Calculated properties

With r²SCAN, we obtain for YMgCu<sub>2</sub>Si<sub>2</sub> (P-3m1) a resistivity times mean free path along worst axis of 15.4 ×10⁻¹⁶ Ω m².
With r²SCAN, we obtain for Ca<sub>8</sub>In<sub>2</sub>Al (Immm) a magnetisation of 0.012 T and a spin polarisation at Fermi level of 30 %.
With r²SCAN, we obtain for La6CO2N3 (C2/m) a wavelength (dip in reflectance) of 650 nm and a reflectance (dip in reflectance) of 16 %.
Calculations on Fr2KGdI6 (Fm-3m) with r²SCAN+rVV10 yield an electron density of states mass of 23 m_e, an effective density of conduction states at 300 K of 2.8e+21 per cm³, a distance to the next conduction band of its spin of 0.04 eV, a distance to the conduction bottom of the other spin of 0.71 eV, a hole mass of 1.6 m_e and a hole density of states mass of 5.8 m_e.
With r²SCAN+rVV10, we obtain for C6H8Cl2N4 (C2/c) a distance to the next valence band of 0.45 eV.
Calculations on La<sub>2</sub>Pd<sub>3</sub>PtAs<sub>4</sub> (P-4m2) with HSE06 yield a calculated band gap with spin-orbit coupling of 0.00 eV.
With r²SCAN, we obtain for Mg<sub>4</sub>PtZn (F-43m) a formation energy of -0.4 eV per atom.
With r²SCAN+rVV10, we obtain for PdPtSe4 (P2/m) a shear modulus of 31.0 GPa, a Young's modulus of 78.7 GPa, a Poisson ratio of 0.27, a density of 8.41 g/cm³, a hydrostatic bulk modulus of 41.9 GPa and a universal anisotropy index of 3.6.
Calculations on Pd<sub>5</sub>Ga<sub>2</sub> (Pnma) with r²SCAN yield an absorption of a small sphere in water (400 to 700 nm) of 17 μm²/μm³ and an absorption of a small sphere in water (700 to 1350 nm) of 4.0 μm²/μm³.
Calculations on AsTeSe<sub>3</sub> (P2<sub>1</sub>/m) with r²SCAN+rVV10 yield a mean Bader charge (As) of 0.55 e, a mean Bader charge (Te) of 0.64 e and a mean Bader charge (Se) of -0.39 e.
Calculations on CH5ClNO3PZn (P21/c) with r²SCAN yield a r2SCAN gap without the coupling of 5.45 eV.
Calculations on BaAg4Si2 (Cmmm) with r²SCAN yield a formation energy of -0.2 eV per atom.